First-principles data

## an O vacancy in amorphous In-Ga oxide (In:Ga = 2:1), 180-atom sample no. 6
r2SCAN + transition-state theory results
remark: a learned potential made the glass; not checked against measurements; corrected for the glass's own relaxation
log10 of the defect diffusion coefficient in cm²/s for charge state +2 at 100 °C: -24.2
log10 of the defect diffusion coefficient in cm²/s for charge state +2 at 200 °C: -19.3
log10 of the defect diffusion coefficient in cm²/s for charge state +2 at 300 °C: -16.1
log10 of the defect diffusion coefficient in cm²/s for charge state +2 at 400 °C: -13.8

## oxygen vacancy in amorphous mixed Ga–Zn oxide, metal ratio Ga:Zn = 1:1, 162-atom model no. 6
DD-PBE0 + transition-state theory with r2SCAN prefactors results
remark: a learned potential made the glass; not checked against measurements
trap-limited defect diffusivity at 100 °C as log10(D in cm²/s), E_F at the CBM, trapping in charge state 0: -46.7
trap-limited defect diffusivity at 200 °C as log10(D in cm²/s), E_F at the CBM, trapping in charge state 0: -37.1
trap-limited defect diffusivity at 300 °C as log10(D in cm²/s), E_F at the CBM, trapping in charge state 0: -30.8
trap-limited defect diffusivity at 400 °C as log10(D in cm²/s), E_F at the CBM, trapping in charge state 0: -26.4

## interstitial H in amorphous In-Ga-Zn oxide (In:Ga:Zn = 2:3:1), 174-atom sample no. 6
DD-PBE0 + transition-state theory with r2SCAN prefactors results
remark: a learned potential made the glass; the activation energy is too high, to judge by measurements
trap-limited defect diffusivity at 100 °C as log10(D in cm²/s), E_F at the CBM, trapping in charge state -1: -26.0
trap-limited defect diffusivity at 200 °C as log10(D in cm²/s), E_F at the CBM, trapping in charge state -1: -21.0
trap-limited defect diffusivity at 300 °C as log10(D in cm²/s), E_F at the CBM, trapping in charge state -1: -17.6
trap-limited defect diffusivity at 400 °C as log10(D in cm²/s), E_F at the CBM, trapping in charge state -1: -15.2

## an O vacancy in amorphous In-Ga-Zn oxide (In:Ga:Zn = 2:1:1), 171-atom sample no. 7
r2SCAN + transition-state theory results
remark: a learned potential made the glass; not checked against measurements; corrected for the glass's own relaxation
trap-limited defect diffusivity at 100 °C as log10(D in cm²/s), E_F at the CBM, trapping in charge state 0: -18.9
trap-limited defect diffusivity at 200 °C as log10(D in cm²/s), E_F at the CBM, trapping in charge state 0: -15.1
trap-limited defect diffusivity at 300 °C as log10(D in cm²/s), E_F at the CBM, trapping in charge state 0: -12.6
trap-limited defect diffusivity at 400 °C as log10(D in cm²/s), E_F at the CBM, trapping in charge state 0: -10.9

## oxygen vacancy, low-density amorphous InGaZnO₄, 4.75 g/cc, 168-atom model no. 5
HSE06 (relaxed in HSE06) + transition-state theory with r2SCAN prefactors results
remark: a learned potential made the glass; not checked against measurements; corrected for the glass's own relaxation
trap-limited defect diffusivity at 100 °C as log10(D in cm²/s), E_F at the CBM, trapping in charge state 0: -27.1
trap-limited defect diffusivity at 200 °C as log10(D in cm²/s), E_F at the CBM, trapping in charge state 0: -21.5
trap-limited defect diffusivity at 300 °C as log10(D in cm²/s), E_F at the CBM, trapping in charge state 0: -17.8
trap-limited defect diffusivity at 400 °C as log10(D in cm²/s), E_F at the CBM, trapping in charge state 0: -15.2

## interstitial H in amorphous In-Ga-Zn oxide (In:Ga:Zn = 1:4:1), 174-atom sample no. 6
r2SCAN + transition-state theory results
remark: a learned potential made the glass; the activation energy is too high, to judge by measurements
trap-limited defect diffusivity at 100 °C as log10(D in cm²/s), E_F at the CBM, trapping in charge state -1: -20.5
trap-limited defect diffusivity at 200 °C as log10(D in cm²/s), E_F at the CBM, trapping in charge state -1: -16.3
trap-limited defect diffusivity at 300 °C as log10(D in cm²/s), E_F at the CBM, trapping in charge state -1: -13.6
trap-limited defect diffusivity at 400 °C as log10(D in cm²/s), E_F at the CBM, trapping in charge state -1: -11.7

## H_i in a-In-Ga-Zn-O (In:Ga:Zn = 1:1:2), 162-atom model no. 8
HSE06 + transition-state theory with r2SCAN prefactors results
remark: a learned potential made the glass; the activation energy is too high, to judge by measurements
log10 of the defect diffusion coefficient in cm²/s for charge state +1 at 100 °C: -16.3
log10 of the defect diffusion coefficient in cm²/s for charge state +1 at 200 °C: -13.2
log10 of the defect diffusion coefficient in cm²/s for charge state +1 at 300 °C: -11.3
log10 of the defect diffusion coefficient in cm²/s for charge state +1 at 400 °C: -9.9

## H_i in a-In-Ga-Zn-O (In:Ga:Zn = 5:1:3), 168-atom model no. 2
HSE06 (relaxed in HSE06) + transition-state theory with r2SCAN prefactors results
remark: a learned potential made the glass; the activation energy is too high, to judge by measurements
log10 of the defect diffusion coefficient in cm²/s for charge state +1 at 100 °C: -22.2
log10 of the defect diffusion coefficient in cm²/s for charge state +1 at 200 °C: -17.5
log10 of the defect diffusion coefficient in cm²/s for charge state +1 at 300 °C: -14.5
log10 of the defect diffusion coefficient in cm²/s for charge state +1 at 400 °C: -12.4

## interstitial H in amorphous In-Ga oxide (In:Ga = 1:2), 180-atom sample no. 4
HSE06 (relaxed in HSE06) + transition-state theory with r2SCAN prefactors results
remark: a learned potential made the glass; the activation energy is too high, to judge by measurements
log10 of the defect diffusion coefficient in cm²/s for charge state +1 at 100 °C: -21.9
log10 of the defect diffusion coefficient in cm²/s for charge state +1 at 200 °C: -17.7
log10 of the defect diffusion coefficient in cm²/s for charge state +1 at 300 °C: -14.9
log10 of the defect diffusion coefficient in cm²/s for charge state +1 at 400 °C: -13.0

## H_i in a-In-Ga-Zn-O (In:Ga:Zn = 2:1:3), 162-atom model no. 5
HISS + transition-state theory with r2SCAN prefactors results
remark: a learned potential made the glass; the activation energy is too high, to judge by measurements; the highest saddle's energy is only estimated
log10 of the defect diffusion coefficient in cm²/s for charge state +1 at 100 °C: -22.3
log10 of the defect diffusion coefficient in cm²/s for charge state +1 at 200 °C: -17.8
log10 of the defect diffusion coefficient in cm²/s for charge state +1 at 300 °C: -14.9
log10 of the defect diffusion coefficient in cm²/s for charge state +1 at 400 °C: -12.8

## interstitial H in amorphous In-Ga oxide (In:Ga = 1:1), 180-atom sample no. 6
HSE06 + transition-state theory with r2SCAN prefactors results
remark: a learned potential made the glass; the activation energy is too high, to judge by measurements
log10 of the defect diffusion coefficient in cm²/s for charge state +1 at 100 °C: -20.5
log10 of the defect diffusion coefficient in cm²/s for charge state +1 at 200 °C: -16.4
log10 of the defect diffusion coefficient in cm²/s for charge state +1 at 300 °C: -13.7
log10 of the defect diffusion coefficient in cm²/s for charge state +1 at 400 °C: -11.8

## oxygen vacancy (V_O) in amorphous indium gallium zinc oxide with In:Ga:Zn = 1:2:1, 171-atom model no. 5
HISS + transition-state theory with r2SCAN prefactors results
remark: a learned potential made the glass; not checked against measurements; corrected for the glass's own relaxation
log10 of the defect diffusion coefficient in cm²/s for charge state +2 at 100 °C: -25.0
log10 of the defect diffusion coefficient in cm²/s for charge state +2 at 200 °C: -19.9
log10 of the defect diffusion coefficient in cm²/s for charge state +2 at 300 °C: -16.6
log10 of the defect diffusion coefficient in cm²/s for charge state +2 at 400 °C: -14.2

## an O vacancy in amorphous In-Ga-Zn oxide (In:Ga:Zn = 1:3:2), 168-atom sample no. 8
r2SCAN + transition-state theory results
remark: a learned potential made the glass; not checked against measurements
log10 of the defect diffusion coefficient in cm²/s for charge state +2 at 100 °C: -22.2
log10 of the defect diffusion coefficient in cm²/s for charge state +2 at 200 °C: -17.9
log10 of the defect diffusion coefficient in cm²/s for charge state +2 at 300 °C: -15.1
log10 of the defect diffusion coefficient in cm²/s for charge state +2 at 400 °C: -13.1

## interstitial H in amorphous In-Ga-Zn oxide (In:Ga:Zn = 1:3:6), 154-atom sample no. 8
DD-PBE0 + transition-state theory with r2SCAN prefactors results
remark: a learned potential made the glass; the activation energy is too high, to judge by measurements
log10 of the defect diffusion coefficient in cm²/s for charge state +1 at 100 °C: -17.6
log10 of the defect diffusion coefficient in cm²/s for charge state +1 at 200 °C: -14.0
log10 of the defect diffusion coefficient in cm²/s for charge state +1 at 300 °C: -11.8
log10 of the defect diffusion coefficient in cm²/s for charge state +1 at 400 °C: -10.2

## H_i in a-In-Ga-Zn-O (In:Ga:Zn = 4:2:3), 168-atom model no. 3
DD-PBE0 + transition-state theory with r2SCAN prefactors results
remark: a learned potential made the glass; the activation energy is too high, to judge by measurements; corrected for the glass's own relaxation
trap-limited defect diffusivity at 100 °C as log10(D in cm²/s), E_F at the CBM, trapping in charge state -1: -19.6
trap-limited defect diffusivity at 200 °C as log10(D in cm²/s), E_F at the CBM, trapping in charge state -1: -15.7
trap-limited defect diffusivity at 300 °C as log10(D in cm²/s), E_F at the CBM, trapping in charge state -1: -13.1
trap-limited defect diffusivity at 400 °C as log10(D in cm²/s), E_F at the CBM, trapping in charge state -1: -11.3

## an O vacancy in amorphous In-Zn oxide (In:Zn = 1:2), mean over samples
r2SCAN + transition-state theory results
remark: a learned potential made the glass; not checked against measurements
trap-limited defect diffusivity at 100 °C as log10(D in cm²/s), E_F at the CBM, trapping in charge state 0: -17.3
trap-limited defect diffusivity at 200 °C as log10(D in cm²/s), E_F at the CBM, trapping in charge state 0: -13.9
trap-limited defect diffusivity at 300 °C as log10(D in cm²/s), E_F at the CBM, trapping in charge state 0: -11.8
trap-limited defect diffusivity at 400 °C as log10(D in cm²/s), E_F at the CBM, trapping in charge state 0: -10.3